Calculated properties

Within r2SCAN+rVV10, atomic N adsorbed on fluorinated β-Ga2O3(010), with 2.9 terminal F and 8.7 bridging F per nm² (surface concentration 0.73E14 cm-2) (remark: the surface is metastable, as it has a lower form; a bond of the surface opens) is found to have an energy cost of deforming the surface to its adsorbed geometry of 3.43 eV, an interaction energy (E_int) of the distorted fragments, adsorbate and surface of -4.61 eV, a nonlocal dispersion contribution to the adsorption energy of -0.08 eV, a change in vibrational zero-point energy (ZPE) due to adsorption of 0.11 eV and a harmonic wavenumber of the highest-frequency adsorbate mode of 1101 cm⁻¹.
Ca in place of Li at the 180° domain wall on (11-20) in R3c LiNbO3 (the Y wall, charge +1, defect at (0.25, 0.25, 0.25) of the non-polar parent's rhombohedral cell, one defect per 82 Å² of wall) was studied in HSE06 on r2SCAN+rVV10 geometries (remark: not checked against measurements), where its domain-wall propagation barrier in the absence of the defect, at equal wall area equals 0.219 eV.